Simulation summary

At the rev-vdW-DF2 level, an ordered monolayer of the aminosilane C12H29NSi (O-H* + R-SiMe2(NMe2) → O-SiMe2R* + HNMe2, R = octyl) on Si(111), with one OH on each top Si atom (areal density 2.23 nm⁻², 2-molecule supercell) (remark: this kind of calculation missed its lab check; such tilts were far too large) shows an average cant angle of the tails, measured from the surface normal of 55.5 deg.